DFT results

## amorphous InGaZnO4, O atom (bonded to 2 In, 1 Ga and 1 Zn; 3.32 Å from the defect) at interstitial H (charge -1; as a hydroxyl; nearest metals Zn at 2.6 Å, Zn at 2.7 Å, In at 2.7 Å, In at 2.9 Å and Zn at 3.4 Å)
HSE06 on r2SCAN geometries results
remark: such values missed their lab check; a learned potential made the glass; it may ionize in a larger cell; metals trap two of the electrons, and in HSE06 such forms are almost never as stable as charge +1
C_Q (e²qQ/h) of ¹⁷O: 1.53 MHz